- an O vacancy with added H near the interface of amorphous Al2O3 on amorphous InGaZn4O7, 0.7 Å into the amorphous Al2O3 from interface 1: HSE06 (remark: one site in one model; includes a wider rearrangement of the stack; a lower structure may be missing; the passivant doesn't stay bonded at the defect; its depth differs with its charge; not checked against measurements) binding energy (positive if bound) relative to interstitial H 4.5 Å into the amorphous Al2O3 (Fermi level at the VBM of amorphous InGaZn4O7) 0.21 eV, binding energy (positive if bound) relative to interstitial H 4.5 Å into the amorphous Al2O3 (Fermi level at mid-gap of amorphous InGaZn4O7) 0.21 eV, binding energy (positive if bound) relative to interstitial H 4.5 Å into the amorphous Al2O3 (Fermi level at the CBM of amorphous InGaZn4O7) 0.21 eV